K₂LiIrH₆ (P3̄m1)
functional: r²SCAN
field gradient Vzz (K): 2.65 ×10²¹ V/m²
field gradient's asymmetry (K): 0.00
quadrupole coupling size (K): 3.87 MHz
highest NQR line (K): 1.94 MHz
field gradient Vzz (Li): -0.32 ×10²¹ V/m²
field gradient's asymmetry (Li): 0.00

Ca₃EuZr₄O₁₂ (Pm)
functional: r²SCAN
field gradient Vzz (Eu): -10.2 ×10²¹ V/m²
field gradient's asymmetry (Eu): 0.08
quadrupole coupling size (Eu): 223 MHz
highest NQR line (Eu): 66.7 MHz